We ran B3LYP-D4/C-PCM on the first transition state in the aqueous cleavage of the Ge-O bond of Ge(OH)3-OSiH3 (a cluster model of SiGe's oxide) by HF (6 further explicit waters, etchant at 1 mol/L, associative path; at this point: Ge-F forms) and found that its Ge–O_LG distance (LG: leaving group) is 1.778 Å, its imag. freq. (abs. value) is 84 1/cm, its r(Ge–F, forming) is 2.545 Å and its angle between the forming bond and the leaving-group bond is 173 degrees.